{"formula": "HfTi2C3", "sg": "P-3m1, #164", "case": "(10-10) surface plane, 8.2 Å film", "xc": "revPBE", "remark": "doubtful: it includes the strain energy of another functional's geometry", "surface energy [J/m2]": 4.0}